First-principles data

Within DFT-PBEsol, TbTiSi (P4/nmm, no. 129) is found to have a K_0 of 94 GPa.

Within DFT (r2SCAN), Hf3CBi (Cmcm, no. 63) is found to have a K_0 of 126 GPa.

Mg3Si2Se6 (P-31c, no. 163) was studied in r²SCAN+rVV10, where its K_0 equals 47 GPa.

Within r²SCAN+rVV10, beta-TaON (P21/c, no. 14) is found to have a K_0 of 299 GPa.

Within DFT (r2SCAN), CuCdSb (F-43m, no. 216) is found to have a K_0 of 78 GPa.

Ag8Sn3 (P21/m) was studied in DFT (r2SCAN), where its K_0 equals 86 GPa.

Within DFT (r2SCAN), Ba3CaSn2O6 (P-3m1, no. 164) is found to have a K_0 of 67 GPa.

Hf2MoIn (Fm-3m) was studied in DFT (r2SCAN), where its K_0 equals 145 GPa.